First-principles data

With r2SCAN+rVV10, we obtain for a C atom (in C3H6O; bonded to 3 H and C; C-C 1.51 Å) of reacted acetone (inserted into a surface Si-O bond) on F-terminated amorphous SiO₂ (4.1 F nm⁻²) (surface coverage 0.69 nm⁻²) (remark: one small patch, and a learned potential made the glass; the surface is metastable, as it has a lower form; other products may be lower) a length of the C–H bond of 1.09 Å and a vertical position with respect to the top non-H surface atom prior to adsorption of 0.2 Å.